At the rVV10 level, orthorhombic ErSeBr (Pmmn, #59) (remark: not the ground state) shows a lattice parameter a of 4.151 Å, a lattice constant b of 5.658 Å, a lattice constant c of 7.823 Å, a density of 5.895 g/cm³ and an average nearest-neighbour interatomic distance of 2.827 Å.
According to DFT (LDA), cubic IrNi (Pm-3m, #221) has a DOS near E_F (about ±0.2 eV) of 1.146 states/eV per atom and a mean Fermi velocity ⟨v_F⟩ of 4.106 10⁵ m/s.
In the lab, Fe3Si (Fm-3m) shows a formation enthalpy of -93.8 kJ/mol, or -0.243 eV/atom (298 K). According to DFT-PBEsol, gupeiite (Fe3Si) has a heat of formation of -0.39 eV atom⁻¹.
At the EAM (force field) level, trigonal Ni2PtAl3 (P3m1, #156) ((10-10) plane strained biaxially by +1%, remaining dimensions unchanged) shows a strain energy of 2.126 meV/atom and a mean biaxial stress (tension positive) of 2.353 GPa.